First-principles data

tetragonal Cu2Sb2O2SSe [P4mm, No. 99] by HSE06 -> lattice constant a 3.784 Å, lattice constant c 8.762 Å, density 6.799 g/cm³, mean distance to the nearest neighbour 2.322 Å, mean distance from Sb to its 4 nearest neighbours 2.247 Å
HfMnAu4 [P4/mmm], (101) surface, 9.6 Å film by MS-B86bl -> work function 4.7 eV
orthorhombic In3N2P(100) surface [Imm2, No. 44], 3.7 Å thin film by MACE-MPA-0 (machine-learned potential) -> surface energy 0.6 J/m²
AgCuIn2S4 [I-42m], (100) surface, 14.1 Å film by vdW-DF3-opt2 (remark: doubtful: it includes the strain energy of another functional's geometry) -> surface energy 1.0 J/m²